Simulation summary

compound & symmetry & case & functional & typical nearest-neighbour Hf–Hf separation [angstrom] & typical nearest-neighbor distance from Hf to N [angstrom] & typical nearest-neighbour N–N separation [angstrom] \\
\hline
hafnium(III) nitride & Fm-3m & random distribution of hafnium vacancies, 24% of Hf sites, equivalent to 12.0 per 100 total lattice sites & DFT-PBEsol & 3.08 & 2.06 & 2.94 \\